HSE06-D3(BJ)//r2SCAN+rVV10 with a ωB97M-V cluster correction predicts that the reaction O-B(OMe)2* + H2O → O-B(OH)(OMe)* + MeOH (co-reactant's ligand exchange; following O-H* + B(OMe)3 → O-B(OMe)2* + MeOH; the grafted B is bonded to one O of the surface) on OH-terminated α-cristobalite SiO2(101) with 4.9 OH nm⁻² as single silanols (1.63 nm² cell) (remark: r2SCAN+rVV10 missed its lab check on barriers; a higher saddle may lie on the way) has a forward barrier from the adsorbed state of 1.02 eV, a relative energy of the TS (separated reactants = 0) of 0.27 eV, a reverse barrier from the adsorbed products of 0.68 eV and an overall kinetic barrier (largest E_later − E_earlier over all pairs of states, counting desorption) of 1.09 eV.